formula	case	functional	remark	adsorption energy, defined as E(adsorbate/surface) − E(surface) − E(free adsorbate) [eV]
atomic S adsorbed on α-cristobalite SiO2(101) with 4.9 single silanols per nm²	coverage of 0.61 nm⁻²	r²SCAN+rVV10	this method missed its lab check; at best metastable, as a reacted form is lower in r2SCAN+rVV10; a bond of the surface opens	-0.81